MgZn3O4 (Pmn21), temperature: 300 | r2SCAN+rVV10 | c-axis κ_lat at 300 K from first-principles Boltzmann transport (r²SCAN) 30.29 W/m·K